Q: What does rev-vdW-DF2 give for PdCd [Pm-3m] (remark: doubtful)?
A: The mean Fermi velocity is 7.853 10⁵ m/s.